N12-SX gives W2S2SeTe (Cm) a calculated smallest valence-to-conduction band gap at the same k-point of 1.814 eV. HSE06 predicts that the (100) face of Sr2CeO4 (distrontium cerium oxide) (Pbam) (t_film = 12.1 Å) has a calculated smallest valence-to-conduction band gap at the same k-point of 3.498 eV. HSE06+D3(BJ) gives a two-dimensional (2D) nanosheet of ZrPt4S5Se5 (Cm) (1 monolayer) a calculated smallest valence-to-conduction band gap at the same k-point of 1.838 eV and a hole effective mass mh* harmonically averaged over directions of 1.656 m_0. HSE06 predicts that TlAsSe3 (100) (P21) (t_film = 14.3 Å) has a calculated smallest valence-to-conduction band gap at the same k-point of 1.525 eV. HISS predicts that the (001) face of CaCO3 (calcium carbonate) (P-1) (t_film = 18.7 Å) has a calculated smallest valence-to-conduction band gap at the same k-point of 7.126 eV. HISS+SOC predicts that LaAgO (100) (P4/nmm) (t_film = 10.0 Å) has a calculated smallest valence-to-conduction band gap at the same k-point of 0.205 eV. HSE06 gives Mg2Cd2STe3 (010) (Cm) (t_film = 6.7 Å) a calculated smallest valence-to-conduction band gap at the same k-point of 2.772 eV. HSE06 gives Al2MoO6 (100) (P42/mnm) (t_film = 6.7 Å) a calculated smallest valence-to-conduction band gap at the same k-point of 2.017 eV. HSE06 gives the (100) surface of Lu4Hf3O12 (P-1) (12.0 Å film) a calculated smallest valence-to-conduction band gap at the same k-point of 5.067 eV. HSE06 predicts that Rb2MgClBr3 (Immm) has a calculated smallest valence-to-conduction band gap at the same k-point of 5.378 eV. HSE06 predicts that a film with its surfaces parallel to the (11-20) planes of InAl2NAs2 (with a thickness of about 8 Å, orientation given in the ordered crystal's own axes) has a calculated smallest valence-to-conduction band gap at the same k-point of 1.657 eV. r²SCAN+SOC predicts that GaB2P3 (Imm2) has a calculated smallest valence-to-conduction band gap at the same k-point of 1.004 eV.